Computed values

ZrCl3 (C2/m) by r2SCAN and r2SCAN+rVV10 -> static dielectric constant 6
GaAlN2 (I-42d) by r2SCAN -> static dielectric constant 9